Simulation summary

| Formula | Space group | System | Functional | Local spin population from Voronoi analysis [electrons] |
|---|---|---|---|---|
| diamond cubic Si | Fd-3m | Al on Si's site next to Au on Si's site, charge +1, spin 1/2, about Cs symmetry, nucleus: Si with 4 Si at 2.35 to 2.36 Å, 3.77 Å from the atom with the most spin | r2SCAN on HSE06 geometries | 0.021 |